First-principles data

Q: What does PBEsol+DMFT give for Zr2CrWN4 in C2/m?
A: The maximum long-time d-shell magnetic moment in the paramagnetic phase is 2.709 μB and the instantaneous d-shell moment (maximum over sites) is 2.954 μB.

Task: estimate the SevenNet-0+D3(BJ) (machine-learned potential) result for SrTiAs2O8 in C2/c, No. 15 (remark: without LO-TO splitting).
Answer: highest phonon wavenumber at q = 0 (without LO–TO splitting) 901 1/cm

Task: estimate the GGA-PBEsol result for PtPdAgGa in P4mm, No. 99 (remark: without LO-TO splitting).
Answer: highest phonon wavenumber at q = 0 (without LO–TO splitting) 225 1/cm

Q: What does GGA-PBEsol give for Pt2AgAuGa4 in Pm, No. 6?
A: The atomic volume is 16.4 Å^3/atom.

Task: estimate the r2SCAN meta-GGA result for MgBe2Zn2S5 in R3m (R3m order with 30% unlike pairs).
Answer: calculated energy band gap 3.28 eV

Task: estimate the PET-OMat-S (machine-learned potential) result for MnFe2Sn3 in Cmmm, No. 65 (remark: without LO-TO splitting).
Answer: highest phonon wavenumber at q = 0 (without LO–TO splitting) 244 1/cm

Q: What does PBEsol+SOC give for BaYMn4P4 in P4/mmm, No. 123 (at 6 GPa)?
A: The net magnetic moment μ is 0.53 μ_B/atom.

Q: What does MS-B86bl give for Cd2WNbN4 in P-6m2, No. 187?
A: The DOS within ~0.2 eV of EF is 0.351 states/eV per atom.

Q: What does WC give for Ca2MnO3 in Immm, No. 71 (+1.2% uniaxial strain parallel to [010])?
A: The net magnetic moment μ is 0.00 μ_B/atom.

Q: What does HSE06 hybrid DFT give for Cd3PbTe4 in Pm-3m?
A: The calculated energy band gap is 0.00 eV.

Task: estimate the RPA@r2SCAN result for Ni2Ge in P-62m, No. 189.
Answer: ΔHf -0.26 eV atom⁻¹
In the lab, Ni2Ge (Pnma) shows a formation enthalpy of -110.1 kJ/mol.

Q: What does GGA-PBEsol give for Pb4SrTe5 in R-3m, No. 166 (biaxial ε∥ = -1.6%, (0001) plane)?
A: The mh* (harmonic average over directions) is 0.158 m₀, the E_strained − E_unstrained is 3.261 meV per atom and the avg. in-plane stress (+ = tension) is -0.958 GPa.

Q: What does BEEF-vdW give for Lu3CAs in Cmcm, No. 63?
A: The calculated energy band gap is 0.00 eV.

Q: What does rSCAN give for RuPt3 in Pm-3m, No. 221?
A: The DOS within ~0.2 eV of EF is 1.474 states/eV per atom and the Fermi-surface average of vF is 3.424 10⁵ m/s.

Task: estimate the PET-OMat-S (machine-learned potential) result for Ge2Bi2Te5 in P1, No. 1.
Answer: atomic volume 34.3 Å^3/atom

Task: estimate the HSE06 hybrid DFT result for Li5AgS4 in C2/m, No. 12.
Answer: calculated Eg (direct) 1.544 eV and median energy of optical transitions 2.781 eV

Q: What does LAK give for LuMn2B6 in Immm, No. 71 (remark: doubtful: it includes the strain energy of another functional's geometry)?
A: The ΔHf is -0.39 eV atom⁻¹.

Task: estimate the optB88-vdW result for SeO2 in Fm-3m, No. 225.
Answer: aggregate shear-wave velocity VS 3.147 km/s and elastic Debye temperature θD 465.0 K

Task: estimate the r2SCAN+rVV10 result for Ti2MoS4Se2 in P3m1, No. 156.
Answer: ΔHf -1.19 eV atom⁻¹

Q: What does r2SCAN meta-GGA give for Sr2VNbO6 in C2/m (no spin) (remark: doubtful: it includes the strain energy of another functional's geometry)?
A: The energy relative to the ferromagnetically initialized configuration is 327.6 meV per V atom.

Task: estimate the GGA-PBEsol result for WTi2VO8 in P2/m.
Answer: atomic volume 10.5 Å^3/atom

Q: What does HSE06 hybrid DFT give for Na2Sc2As2O in I4/mmm, No. 139 (+3.6% strain along the [001] axis, no transverse cell relaxation) (remark: doubtful)?
A: The calculated Eg (direct) is 0.277 eV.

Task: estimate the HSE06 hybrid DFT result for TiAg5 in P4/mmm, No. 123 (remark: doubtful: it includes the strain energy of another functional's geometry).
Answer: ΔHf 0.03 eV atom⁻¹

Task: estimate the PBEsol+D3 result for SrHOF in P63mc, No. 186.
Answer: electron band mass 0.49 m₀